DFT results

We ran HSE06 on Ru substituting for Cd in ilmenite CdSnO3 in R-3 (1 in 8) (remark: doubtful: it includes the strain energy of another functional's geometry) and found that its substitution energy is 2.4 eV.

We ran HSE06 on an indium atom occupying a germanium lattice site (site 1 of 3) in Ge5 Ni2 Pt3 Ti5 in C2 (1-in-10 replacement) and found that its substitution energy is 1.8 eV.

When a germanium atom occupying a silicon lattice site (site 2 of 2) in ordered Zr<sub>0.5</sub>Ti<sub>0.5</sub>PtSi in P-4m2 (1-in-8 replacement) is calculated with r²SCAN, the substitution energy is 0.1 eV.

We ran PET-MAD-S 1.6 (machine-learned potential) on Ga substituting for Si (site 2 of 2) in Co6Hf2ZrSi6 in Fmmm (1 in 18) and found that its substitution energy is 1.1 eV.

We ran PBEsol on a silver atom occupying a germanium lattice site (site 2 of 2) in Ge3 Hf1 O8 in P2/m (1-in-12 replacement) and found that its substitution energy is 6.5 eV.

When a chlorine atom occupying a sulfur lattice site (next to 2 Hg and 2 Zn) in Hg1 S3 Se3 Zn5 in Pm (1-in-6 replacement) is calculated with PET-MAD-S 1.6 (machine-learned potential), the substitution energy is 0.2 eV.

When a boron atom occupying a carbon lattice site (site 4 of 6) in Al1 C3 Ta2 Zr2 in P3m1 (1-in-24 replacement) is calculated with HSE06, the substitution energy is 0.6 eV.

We ran PBEsol on a mercury atom occupying a silver lattice site in Ag1 C1 N1 S1 in Pnnm (1-in-8 replacement) and found that its substitution energy is 1.1 eV.

When an aluminum atom occupying a cobalt lattice site (11-fold site) in Co2 Cu1 Ge2 in P2/c (1-in-12 replacement) is calculated with MACE-MPA-0 (machine-learned potential), the substitution energy is 0.3 eV.

When Bi substituting for S in 2H-NbS2 in P63/mmc (1 in 16) is calculated with optB88-vdW (remark: doubtful: it includes the strain energy of another functional's geometry), the substitution energy is 2.4 eV.

We ran PET-MAD-S 1.6 (machine-learned potential) on a silver atom occupying a palladium lattice site (site 2 of 4) in Au2 Pd9 Zn1 in P4/mmm (1-in-36 replacement) and found that its substitution energy is -0.1 eV.

We ran r²SCAN on a molybdenum atom occupying a magnesium lattice site in magnesium aluminium oxide spinel (1-in-8 replacement) (remark: doubtful) and found that its substitution energy is 7.7 eV.

We ran MS0 on a tin atom occupying a germanium lattice site in Ge1 Si5 in Amm2 (1-in-12 replacement) (remark: doubtful: it includes the strain energy of another functional's geometry) and found that its substitution energy is 0.6 eV.

We ran r2SCAN+D3(BJ) on a palladium atom occupying a cadmium lattice site in rock salt cadmium monosulfide (1-in-27 replacement) and found that its substitution energy is 1.4 eV.

We ran PET-OMAD-S (machine-learned potential) on a hafnium atom occupying a niobium lattice site in Mo4 Nb1 in I4/m (1-in-5 replacement) and found that its substitution energy is 0.0 eV.

When a zirconium atom occupying a lanthanum lattice site (15-fold site) in Al1 La3 O1 in Cmcm (1-in-18 replacement) is calculated with AM05 (remark: doubtful: it includes the strain energy of another functional's geometry), the substitution energy is 0.3 eV.